a parallel bilayer of MoSi2N4 in AbBcBbA BcCaCcB stacking, under a vertical pressure of 2 GPa, sites lettered from the bottom, anions in capitals
functional: optB86b-vdW
remark: not checked against measurements
energy of the valence band top measured from the vacuum level above: -5.279 eV
conduction band minimum relative to the top vacuum level: -3.773 eV

2-QL In₂S₃ film (α-In₂Se₃ prototype) with AbBcA–BaCcB stacking and an octahedral–octahedral interface, vertical pressure Pz = 2 GPa, site labels in bottom-up order, uppercase anions
functional: r²SCAN+rVV10
remark: not checked against measurements; a layer's own planes slip at some shifts, so it may keep its form only by symmetry
VBM relative to the vacuum level above (at 0.39 of the way from Γ to K): -5.466 eV
layer 1 contribution to the VBM (layers counted from the bottom): 50 %
layer 2 contribution to the VBM (layers counted from the bottom): 50 %
CBM energy at the Γ point referenced to the top-surface vacuum level: -4.209 eV
fraction of the CBM probability density in layer 1 from the bottom: 52 %
fraction of the CBM probability density in layer 2 from the bottom: 48 %

a bilayer of HfSSe (S-Hf-Se from the bottom) on ZrS2 in AbC AbC stacking, sites lettered from the bottom, anions in capitals, strained to a common lattice
functional: HSE06 on r²SCAN+rVV10 geometries
remark: not checked against measurements
Ev(Γ) vs. top-surface vacuum level: -6.366 eV
layer 1 contribution to the VBM (layers counted from the bottom): 0.00 %
layer 2 contribution to the VBM (layers counted from the bottom): 100 %
E_CBM at M w.r.t. the vacuum above the top surface: -5.114 eV
fraction of the CBM probability density in layer 1 from the bottom: 98 %
fraction of the CBM probability density in layer 2 from the bottom: 2 %

a bilayer of ZrSSe (S-Zr-Se from the bottom) on ZrS2 in AbC BcA stacking, sites lettered from the bottom, anions in capitals, strained to a common lattice
functional: optB86b-vdW
remark: not checked against measurements
energy of the valence band top measured from the vacuum level above: -5.898 eV
conduction band minimum relative to the top vacuum level: -5.539 eV

parallel-stacked CdI₂-type ZnBr₂-on-ZrSe₂ bilayer, AbC AbC, stacking sequence read from the bottom up, capital letters denote anions, lattice-matched by strain
functional: HSE06 on r²SCAN+rVV10 geometries
remark: not checked against measurements
Ev(Γ) vs. top-surface vacuum level: -6.044 eV
layer 1 contribution to the VBM (layers counted from the bottom): 100 %
layer 2 contribution to the VBM (layers counted from the bottom): 0.00 %
E_CBM at M w.r.t. the vacuum above the top surface: -4.952 eV
fraction of the CBM probability density in layer 1 from the bottom: 99 %
fraction of the CBM probability density in layer 2 from the bottom: 1 %

SnSSe/ZrS₂ heterobilayer (top/bottom) in AbC/AcB stacking, upper layer S-Sn-Se bottom to top, stacking sequence read from the bottom up, capital letters denote anions, lattice-matched by strain
functional: LDA
remark: not checked against measurements
energy of the valence band top measured from the vacuum level above: -5.985 eV
conduction band minimum relative to the top vacuum level: -5.244 eV

antiparallel bilayer of WGe2N4 in AbBcBbA BaAcAaB stacking, atomic planes listed from the bottom, A/B/C for anions and a/b/c for cations
functional: rev-vdW-DF2
remark: not checked against measurements
energy of the valence band top measured from the vacuum level above: -5.448 eV
conduction band minimum relative to the top vacuum level: -4.244 eV

an SnS-type monolayer of Sn2STe (Sn and S above, Sn and Te below), relaxed from a polar start
functional: r2SCAN
remark: not checked against measurements
energy of the valence band top measured from the vacuum level above: -4.440 eV
conduction band minimum relative to the top vacuum level: -3.300 eV

PtSSe/PtSe₂ heterobilayer (top/bottom) in AbC/AcB stacking, upper layer S-Pt-Se bottom to top, stacking sequence read from the bottom up, capital letters denote anions, lattice-matched by strain
functional: r²SCAN+rVV10
remark: not checked against measurements
VBM relative to the vacuum level above (at 0.24 of the way from Γ to K): -5.045 eV
layer 1 contribution to the VBM (layers counted from the bottom): 65 %
layer 2 contribution to the VBM (layers counted from the bottom): 35 %
EC − E_vac (vacuum above, CBM at k = Γ + 0.50(M − Γ)): -4.258 eV
fraction of the CBM probability density in layer 1 from the bottom: 23 %
fraction of the CBM probability density in layer 2 from the bottom: 77 %

bilayer of GaSe-type GaInSe2 (Se-Ga-In-Se from the bottom) on SnSe2 in AbC BaaB stacking, stacking sequence read from the bottom up, capital letters denote anions, lattice-matched by strain
functional: HSE06 on r²SCAN+rVV10 geometries
remark: not checked against measurements
VBM relative to the vacuum level above (at 0.25 of the way from Γ to K): -6.490 eV
layer 1 contribution to the VBM (layers counted from the bottom): 14 %
layer 2 contribution to the VBM (layers counted from the bottom): 86 %
E_CBM at M w.r.t. the vacuum above the top surface: -5.418 eV
fraction of the CBM probability density in layer 1 from the bottom: 99 %
fraction of the CBM probability density in layer 2 from the bottom: 1 %

GaSe/SnSSe van der Waals heterostructure with GaSe below and SnSSe above, AbbA CbA stacked, SnSSe sequence Se-Sn-S from the bottom, stacking sequence read from the bottom up, capital letters denote anions, lattice-matched by strain
functional: r²SCAN+rVV10
remark: not checked against measurements
VBM relative to the vacuum level above (at 0.21 of the way from Γ to K): -6.293 eV
layer 1 contribution to the VBM (layers counted from the bottom): 89 %
layer 2 contribution to the VBM (layers counted from the bottom): 11 %
E_CBM at M w.r.t. the vacuum above the top surface: -5.390 eV
fraction of the CBM probability density in layer 1 from the bottom: 3 %
fraction of the CBM probability density in layer 2 from the bottom: 97 %

bilayer of α-In2Se3-type Al2Se3 (fourfold side down) in AbBcA CbBaC stacking, atomic planes listed from the bottom, A/B/C for anions and a/b/c for cations
functional: LDA
remark: not checked against measurements; rough, as the gap is nearly or fully closed
energy of the valence band top measured from the vacuum level above: -6.626 eV
conduction band minimum relative to the top vacuum level: -6.580 eV